Computed values

| compound | case | functional | remark | mean ICOHP of the intact back bonds to Cu before the modification (surface Cu bonded to 1 Br of the added atoms) [eV] | mean ICOHP of the intact back bonds to Cu after the modification (surface Cu bonded to 1 Br of the added atoms) [eV] |
|---|---|---|---|---|---|
| Br/Cu(100) with 1.0 Br atoms nm⁻² adsorbed on the originally clean surface | periodic surface cell, 1.01 nm² in area | r2SCAN+rVV10 | from a provisional projection | -0.91 | -0.85 |